We ran DFT-PBEsol on Cu3Ir (#65) (on the lattice of CoCu3) and found that its calculated band gap is 0.0 eV.
When H4AsF (#186) is calculated with PBE+D4, the calculated band gap is 4.9 eV.